We ran r²SCAN on LiTaO3 in R3c (LiNbO3-type structure, in compression along [2-1-10], other stresses relaxed) and found that its lateral strain normal to both the load axis and [01-10] at 12% axial compression is 3.3 %, its lateral strain normal to both the load axis and [01-10] at 14% axial compression is 3.9 %, its lateral strain normal to both the load axis and [01-10] at 15.4% axial compression is 4.4 %, its lateral strain normal to both the load axis and [01-10] at 16% axial compression is 4.5 %, its lateral strain normal to both the load axis and [01-10] at 17% axial compression is 4.8 % and its lateral strain normal to both the load axis and [01-10] at 18% axial compression is 5.3 %.

We ran r²SCAN on In in I4/mmm (body-centred tetragonal structure, in tension along [001], other stresses relaxed) (remark: in r2SCAN the structure is unstable, or nearly so, even before it's strained) and found that its transverse strain ε_[100] under an applied tensile strain of 30% is -6.4 %, its transverse strain ε_[100] under an applied tensile strain of 32.5% is -6.5 %, its transverse strain ε_[100] under an applied tensile strain of 35% is -6.7 %, its transverse strain ε_[100] under an applied tensile strain of 37.5% is -6.8 %, its transverse strain ε_[100] under an applied tensile strain of 40% is -6.9 % and its transverse strain ε_[100] under an applied tensile strain of 42.5% is -7.0 %.

We ran r²SCAN on TaN in P-6m2 (WC structure, uniaxial tensile stress along [2-1-10] superimposed on a constant 4 GPa hydrostatic pressure, stress and strain measured from the pressurized state) and found that its transverse strain ε_[0001] under an applied tensile strain of 1% is -0.1 %, its transverse strain ε_[0001] under an applied tensile strain of 2.5% is -0.3 %, its transverse strain ε_[0001] under an applied tensile strain of 5% is -0.6 %, its transverse strain ε_[0001] under an applied tensile strain of 7.5% is -0.9 %, its transverse strain ε_[0001] under an applied tensile strain of 10% is -1.2 % and its transverse strain ε_[0001] under an applied tensile strain of 12.5% is -1.4 %.

We ran r²SCAN on Si3N4 in P6_3/m (β-Si3N4 type, [10-10] tension, other stress components relaxed) and found that its lateral strain normal to both the tensile axis and [0001] at 1% elongation is -0.4 %, its lateral strain normal to both the tensile axis and [0001] at 2.5% elongation is -1.0 %, its lateral strain normal to both the tensile axis and [0001] at 5% elongation is -2.0 %, its lateral strain normal to both the tensile axis and [0001] at 7.5% elongation is -3.0 %, its lateral strain normal to both the tensile axis and [0001] at 10% elongation is -3.9 % and its lateral strain normal to both the tensile axis and [0001] at 12.5% elongation is -4.7 %.

When Ge in Fd-3m (tensile loading in the [110] direction, uniaxial stress state) is calculated with r²SCAN, the lateral strain normal to both the tensile axis and [001] at 1% elongation is 0.0 %, the lateral strain normal to both the tensile axis and [001] at 2.5% elongation is 0.0 %, the lateral strain normal to both the tensile axis and [001] at 5% elongation is -0.1 %, the lateral strain normal to both the tensile axis and [001] at 7.5% elongation is -0.1 %, the lateral strain normal to both the tensile axis and [001] at 10% elongation is -0.1 % and the lateral strain normal to both the tensile axis and [001] at 12.5% elongation is 0.0 %.

We ran r²SCAN on TiN in Fm-3m (tensile loading in the [110] direction, uniaxial stress state) and found that its lateral strain normal to both the tensile axis and [001] at 1% elongation is -0.3 %, its lateral strain normal to both the tensile axis and [001] at 2.5% elongation is -0.7 %, its lateral strain normal to both the tensile axis and [001] at 5% elongation is -1.4 %, its lateral strain normal to both the tensile axis and [001] at 7.5% elongation is -1.9 %, its lateral strain normal to both the tensile axis and [001] at 10% elongation is -2.4 % and its lateral strain normal to both the tensile axis and [001] at 12.5% elongation is -2.9 %.

When SiO2 in P3_121 (α-quartz phase, under uniaxial compressive stress along [0001]) is calculated with r²SCAN (remark: past the first instability in r2SCAN), the lateral strain normal to both the load axis and [2-1-10] at 24% axial compression is 12.7 %.

We ran r²SCAN on Ir in Fm-3m (under a constant hydrostatic pressure of 8 GPa, in tension along [111], other stresses relaxed, stress and strain counted from the hydrostatic state) and found that its transverse strain ε_[1-10] under an applied tensile strain of 1% is -0.2 %, its transverse strain ε_[1-10] under an applied tensile strain of 2.5% is -0.5 %, its transverse strain ε_[1-10] under an applied tensile strain of 5% is -0.9 % and its transverse strain ε_[1-10] under an applied tensile strain of 7.5% is -1.2 %.

When GaAs in F-43m (tensile loading in the [221] direction, uniaxial stress state) is calculated with r²SCAN, the transverse strain ε_[1-10] under an applied tensile strain of 15% is -0.3 %, the transverse strain ε_[1-10] under an applied tensile strain of 17.5% is -0.3 % and the transverse strain ε_[1-10] under an applied tensile strain of 20% is -0.3 %.

When C in Fd-3m (in tension along [100], other stresses relaxed) is calculated with r²SCAN, the transverse strain ε_[010] under an applied tensile strain of 1% is -0.1 %, the transverse strain ε_[010] under an applied tensile strain of 2.5% is -0.2 %, the transverse strain ε_[010] under an applied tensile strain of 5% is -0.3 %, the transverse strain ε_[010] under an applied tensile strain of 7.5% is -0.4 %, the transverse strain ε_[010] under an applied tensile strain of 10% is -0.4 % and the transverse strain ε_[010] under an applied tensile strain of 12.5% is -0.4 %.

When Al in Fm-3m (tensile loading in the [210] direction, uniaxial stress state) is calculated with r²SCAN, the transverse strain ε_[001] under an applied tensile strain of 1% is -0.3 %, the transverse strain ε_[001] under an applied tensile strain of 2.5% is -0.8 %, the transverse strain ε_[001] under an applied tensile strain of 5% is -1.6 %, the transverse strain ε_[001] under an applied tensile strain of 7.5% is -2.5 %, the transverse strain ε_[001] under an applied tensile strain of 10% is -3.7 % and the transverse strain ε_[001] under an applied tensile strain of 12.5% is -5.0 %.

We ran r²SCAN on GaN in P6_3mc (B4 structure, stretched in the [2-1-10] direction, other stresses relaxed to a constant 2 GPa hydrostatic tension, stress and strain as increments from the hydrostatic state) and found that its transverse strain ε_[0001] under an applied tensile strain of 15% is -2.5 %, its transverse strain ε_[0001] under an applied tensile strain of 17.5% is -2.9 %, its transverse strain ε_[0001] under an applied tensile strain of 20% is -3.3 %, its transverse strain ε_[0001] under an applied tensile strain of 22.5% is -3.7 %, its transverse strain ε_[0001] under an applied tensile strain of 25% is -4.1 % and its transverse strain ε_[0001] under an applied tensile strain of 27.5% is -4.6 %.

When Cu in Fm-3m (tensile loading in the [111] direction, uniaxial stress state) is calculated with r²SCAN (remark: past the first instability in r2SCAN), the lateral strain normal to both the tensile axis and [1-10] at 12.5% elongation is -2.1 %, the lateral strain normal to both the tensile axis and [1-10] at 15% elongation is -2.4 %, the lateral strain normal to both the tensile axis and [1-10] at 17.5% elongation is -2.6 %, the lateral strain normal to both the tensile axis and [1-10] at 18.1% elongation is -2.7 %, the lateral strain normal to both the tensile axis and [1-10] at 18.8% elongation is -2.7 % and the lateral strain normal to both the tensile axis and [1-10] at 20% elongation is -2.8 %.

We ran r²SCAN on ordered Sn-for-Si substitution (1 per 16 Si sites) in Si in Fd-3m (neutral Si15Sn supercell, space group F-43m, uniaxial tension along [111], all other stress components relaxed) and found that its lateral strain normal to both the tensile axis and [1-10] at 15% elongation is -1.6 %, its lateral strain normal to both the tensile axis and [1-10] at 17.5% elongation is -1.8 %, its lateral strain normal to both the tensile axis and [1-10] at 20% elongation is -2.0 % and its lateral strain normal to both the tensile axis and [1-10] at 22.5% elongation is -2.1 %.

When BaTiO3 in P4mm (tetragonal perovskite structure, in tension along [110], other stresses relaxed) is calculated with r²SCAN (remark: in r2SCAN the structure is unstable, or nearly so, even before it's strained), the transverse strain ε_[001] under an applied tensile strain of 45% is -9.3 %, the transverse strain ε_[001] under an applied tensile strain of 47.5% is -9.3 %, the transverse strain ε_[001] under an applied tensile strain of 50% is -9.2 % and the transverse strain ε_[001] under an applied tensile strain of 52.5% is -9.1 %.

We ran r²SCAN on TiSi2 in Fddd (C54 cell with b < a < c, [110] tension with full relaxation of lateral and shear stresses) and found that its transverse strain ε_[001] under an applied tensile strain of 14% is -1.1 %, its transverse strain ε_[001] under an applied tensile strain of 14.6% is -1.0 %, its transverse strain ε_[001] under an applied tensile strain of 15% is -1.0 %, its transverse strain ε_[001] under an applied tensile strain of 15.3% is -1.0 %, its transverse strain ε_[001] under an applied tensile strain of 15.6% is -0.8 % and its transverse strain ε_[001] under an applied tensile strain of 16.2% is -0.7 %.

We ran r²SCAN on ordered Sc-for-Al substitution (1 per 6 Al sites) in AlN in P6_3mc (wurtzite, charge-neutral Al5ScN6 supercell, space group P31m, uniaxial tension along [0001], other stress components relaxed) and found that its transverse strain ε_[2-1-10] under an applied tensile strain of 1% is -0.2 %, its transverse strain ε_[2-1-10] under an applied tensile strain of 2.5% is -0.6 %, its transverse strain ε_[2-1-10] under an applied tensile strain of 5% is -1.0 %, its transverse strain ε_[2-1-10] under an applied tensile strain of 7.5% is -1.4 %, its transverse strain ε_[2-1-10] under an applied tensile strain of 10% is -1.7 % and its transverse strain ε_[2-1-10] under an applied tensile strain of 12.5% is -2.0 %.

When MoSi2 in I4/mmm (C11b crystal, pulled along [100], hydrostatic confining pressure held at 8 GPa, other stresses relaxed, stress and strain exclude the hydrostatic preload) is calculated with r²SCAN, the transverse strain ε_[010] under an applied tensile strain of 1% is -0.3 %, the transverse strain ε_[010] under an applied tensile strain of 2.5% is -0.7 %, the transverse strain ε_[010] under an applied tensile strain of 5% is -1.3 %, the transverse strain ε_[010] under an applied tensile strain of 7.5% is -1.8 %, the transverse strain ε_[010] under an applied tensile strain of 10% is -2.4 % and the transverse strain ε_[010] under an applied tensile strain of 12.5% is -3.0 %.

When AlAs in F-43m (tensile loading in the [100] direction, uniaxial stress state) is calculated with r²SCAN, the transverse strain ε_[010] under an applied tensile strain of 1% is -0.3 %, the transverse strain ε_[010] under an applied tensile strain of 2.5% is -0.8 %, the transverse strain ε_[010] under an applied tensile strain of 5% is -1.5 %, the transverse strain ε_[010] under an applied tensile strain of 7.5% is -2.1 %, the transverse strain ε_[010] under an applied tensile strain of 10% is -2.7 % and the transverse strain ε_[010] under an applied tensile strain of 12.5% is -3.2 %.

When MoS2 in P6_3/mmc (2H phase, stretched in the [2-1-10] direction, transverse and shear stresses relaxed) is calculated with r²SCAN+rVV10 (remark: the structure may change to another form before the highest stress), the transverse strain ε_[0001] under an applied tensile strain of 15.3% is -2.9 %, the transverse strain ε_[0001] under an applied tensile strain of 15.6% is -4.1 %, the transverse strain ε_[0001] under an applied tensile strain of 15.9% is -4.8 %, the transverse strain ε_[0001] under an applied tensile strain of 16.2% is -4.4 %, the transverse strain ε_[0001] under an applied tensile strain of 16.9% is -4.3 % and the transverse strain ε_[0001] under an applied tensile strain of 17.5% is -4.8 %.

We ran r²SCAN on Ru in P6_3/mmc (under uniaxial compression along [10-10], all other stress components relaxed) (remark: past the first instability in r2SCAN) and found that its [-12-10] lateral strain at a longitudinal compressive strain of 11% is 6.1 %, its [-12-10] lateral strain at a longitudinal compressive strain of 12% is 7.8 %, its [-12-10] lateral strain at a longitudinal compressive strain of 12.2% is 8.4 %, its [-12-10] lateral strain at a longitudinal compressive strain of 12.5% is 9.3 % and its [-12-10] lateral strain at a longitudinal compressive strain of 12.8% is 9.7 %.

We ran r²SCAN on Ga2O3 in C2/m (isostructural with β-Ga2O3, b < c < a setting, β = 104°, [100] compressive loading, remaining stresses relaxed to zero) and found that its [010] lateral strain at a longitudinal compressive strain of 10% is 1.0 % and its [010] lateral strain at a longitudinal compressive strain of 12% is 0.2 %.

When SiC in P63mc (4H polytype, in compression along [0001], other stresses relaxed) is calculated with r²SCAN (remark: past the first instability in r2SCAN), the lateral strain normal to both the load axis and [2-1-10] at 24% axial compression is 6.1 %, the lateral strain normal to both the load axis and [2-1-10] at 26% axial compression is 7.3 %, the lateral strain normal to both the load axis and [2-1-10] at 28% axial compression is 8.8 % and the lateral strain normal to both the load axis and [2-1-10] at 30% axial compression is 10.6 %.

We ran r²SCAN on Ta in Im-3m (under uniaxial compression along [111], all other stress components relaxed) and found that its lateral strain normal to both the load axis and [1-10] at 0.8% axial compression is 0.3 %, its lateral strain normal to both the load axis and [1-10] at 2% axial compression is 0.7 %, its lateral strain normal to both the load axis and [1-10] at 4% axial compression is 1.5 %, its lateral strain normal to both the load axis and [1-10] at 6% axial compression is 2.5 % and its lateral strain normal to both the load axis and [1-10] at 8% axial compression is 3.3 %.